A thin (101)-oriented layer of Nb₅Ga₃ intermetallic (about 11 Å thick, with Hf for the outermost Nb) was studied in HSE, where its computed band gap equals 0.00 eV.
Within HSE, La3IrO7 in Cmcm is found to have a net moment of 0.18 μB per atom.